[DFT-PBE] (11-20) MgHgSeTe surface in R3m, 4.4 Å film: electron affinity = 3.40 eV
[DFT-PBE] Al3PAs2 in I-4m2, neutral V_P, 30-atom cell: net spin moment of the cell = 1 μB, largest spin moment on one atom = 0.034 μB
[DFT (LDA)] CrWCN in Pmm2, vanadium-for-Cr substitution, 25% V: density of states within about 0.4 eV of the Fermi level = 0.360 states/eV per atom
[DFT-PBE] Sn4Se7S in R3m (remark: doubtful): hole mass (harmonic mean over directions) = 0.683 m_e
[DFT-HSE06] GeSb2Se4 in R3m, freestanding sheet, 1 layer: calculated band gap = 0.30 eV
[PET-OMAD-S (machine-learned potential)] Pb2TeS in P4/mmm: bulk modulus = 47 GPa
[DFT (LDA)] (110) MnZn surface in Pm-3m, 8.3 Å film: magnetic moment = 1.64 μB/atom
[PET-OMat-S+D3(BJ) (machine-learned potential)] Ca2TiMn2O8 in C2/m: shear modulus (Hill average) = 57.64 GPa, Young's modulus (Hill average) = 150.8 GPa, highest zone-centre vibration of the computed cell = 674.4 cm⁻¹, energy of mixing from Ca2Mn3O8 and Ca2Ti3O8 in the C2/m structure = 26.18 meV/atom, Poisson's ratio (Hill average) = 0.308, longitudinal speed of sound in a polycrystal = 7.307 km/s
[r²SCAN+rVV10] PbSb2Te4 in R-3m, freestanding sheet, 1 layer: calculated band gap = 1.00 eV
[DFT-PBE] MgSn3Ge2Si2N8 in P1: electron effective mass = 0.69 m_e
[PET-MAD-S 1.6 (machine-learned potential)] K2AlF5 in P4/mmm: shear modulus (Hill average) = 22.46 GPa, Young's modulus (Hill average) = 55.83 GPa, elastic constant C11 = 64.19 GPa, elastic constant C12 = 14.74 GPa, elastic constant C13 = 14.18 GPa, elastic constant C33 = 123.6 GPa
[DFT-PBE] TiMoN2, (10-10) film, about 7 Å thick, with As for the outermost N: density of states within about 0.2 eV of the Fermi level = 0.652 states/eV per atom